Simulation summary

crystal; symmetry; system; method; result
m-zirconium dioxide; -; complex formed by substitutional N on the O site and substitutional N on the O site; HSE06; "metastable trap level Et − Ev (+1/0) 2.92 eV; metastable trap depth Ec − Et (+1/0) 2.29 eV; metastable trap level Et − Ev (0/−1) 3.25 eV; metastable trap depth Ec − Et (0/−1) 1.96 eV; metastable trap level Et − Ev (−1/−2) 1.82 eV; metastable trap depth Ec − Et (−1/−2) 3.39 eV"
o-hafnia; Pca21; substitutional F on the O site; PBE0; "metastable trap level Et − Ev (+1/0) 6.05 eV; metastable trap level Et − Ev (0/−1) 5.78 eV"